Calculations on Cd3Au3Ag2 (C2/m, #12) with WC yield a DOS near E_F (about ±0.4 eV) of 0.283 states/eV per atom. With DFT (LDA), we obtain for Ir7Ru (P-6m2, #187) a DOS near E_F (about ±0.4 eV) of 1.155 states/eV per atom. With PBEsol+SOC, we obtain for Mo3WO8 (Pm-3m) (remark: doubtful: a missing or small moment may come from starting with too little spin, or none) a DOS near E_F (about ±0.4 eV) of 0.478 states/eV per atom, a highest spin magnetic moment among all atomic sites of 1.713 Bohr magnetons and a maximum absolute site-resolved orbital moment m_orb of 0.080 Bohr magnetons. With r2SCAN+D3(BJ), we obtain for Pt3RhCu2Al6 (I4mm, #107) (under biaxial strain of +2% in the (001) plane) a DOS near E_F (about ±0.4 eV) of 0.336 states/eV per atom and a mean in-plane stress (negative in compression) of 4.148 GPa. With hybrid DFT (HSE06), we obtain for V4Si3Ge (R3) a DOS near E_F (about ±0.4 eV) of 0.368 states/eV per atom, a maximum zone-centre phonon frequency ω_max of the modelled cell of 467.9 cm^-1 and an energy of mixing ΔE_mix (reference states: VGe and VSi, both in space group P213) of 7.086 meV atom⁻¹. Calculations on CoNiTe2O2 (P4mm, #99) with DFT-PBEsol yield a DOS near E_F (about ±0.4 eV) of 0.720 states/eV per atom, a spin polarization near E_F of 1.26 %, a maximum zone-centre phonon frequency ω_max of the modelled cell of 587.0 cm^-1 and a highest spin magnetic moment among all atomic sites of 0.435 Bohr magnetons. With DFT-PBEsol, we obtain for Al6N2P2SbAs (P1) (remark: doubtful: it relaxed to a cell whose proportions differ from the given one's by over 8%) a DOS near E_F (about ±0.4 eV) of 0.098 states/eV per atom, a modulus of rigidity (Hill average) of 47.48 GPa, an isotropic Young's modulus in the Voigt–Reuss–Hill (VRH) scheme of 122.0 GPa, a maximum zone-centre phonon frequency ω_max of the modelled cell of 661.7 cm^-1, an energy of mixing ΔE_mix (reference states: Al3NPSb and Al3NPAs, both in space group Cm) of 12.14 meV atom⁻¹ and a Poisson's ratio (Hill) of 0.285. With AM05, we obtain for Ni2PtAg3Bi6 (R-3, #148) ((0001)-plane biaxial strain: +1%, cell clamped out of plane) a DOS near E_F (about ±0.4 eV) of 0.420 states/eV per atom. With MS-B86bl, we obtain for Ir6Zn3Al2Ga (Immm, #71) a DOS near E_F (about ±0.4 eV) of 0.322 states/eV per atom and an energy of mixing ΔE_mix (reference states: Ir2ZnGa and Ir2ZnAl, both in space group Fm-3m) of -2.023 meV atom⁻¹. With r2SCAN+rVV10, we obtain for ordered Fe2Sb0.75As0.25 (I4mm, #107) a DOS near E_F (about ±0.4 eV) of 0.484 states/eV per atom, a spin polarization near E_F of -27.02 % and a highest spin magnetic moment among all atomic sites of 2.944 Bohr magnetons. Calculations on FeMn4 (I4/m, #87) (at 4 GPa) with MS-B86bl yield a DOS near E_F (about ±0.4 eV) of 0.929 states/eV per atom and a highest spin magnetic moment among all atomic sites of 2.046 Bohr magnetons. With DFT-PBEsol, we obtain for TaNb5S6 (P-31m) (+3% biaxial strain in the (0001) plane, other dimensions held) a DOS near E_F (about ±0.4 eV) of 0.639 states/eV per atom, a ΔE vs. the undeformed cell of 33.46 meV atom⁻¹ and a mean in-plane stress (negative in compression) of 11.08 GPa. With DFT (LDA), we obtain for SrCu2O3 (Cmmm, #65) a DOS near E_F (about ±0.4 eV) of 0.299 states/eV per atom. Calculations on Gd3ZrO (P-4m2) (-3% uniaxial strain along [001]) with DFT-PBEsol yield a DOS near E_F (about ±0.4 eV) of 1.049 states/eV per atom, a maximum zone-centre phonon frequency ω_max of the modelled cell of 445.4 cm^-1, a highest spin magnetic moment among all atomic sites of 6.956 Bohr magnetons, a ΔE vs. the undeformed cell of 5.379 meV atom⁻¹ and a uniaxial stress (tension positive) of -2.762 GPa. As measured, CoO (Fm-3m) has an ordered moment of 3.8 μB (for Co, bulk). Calculations on CoO (Cmc21) with DFT-PBEsol yield a DOS near E_F (about ±0.4 eV) of 0.838 states/eV per atom and a highest spin magnetic moment among all atomic sites of 1.880 Bohr magnetons. Calculations on PtNiIrAl3 (P4mm, #99) with DFT-PBEsol yield a DOS near E_F (about ±0.4 eV) of 0.333 states/eV per atom and a maximum zone-centre phonon frequency ω_max of the modelled cell of 399.9 cm^-1.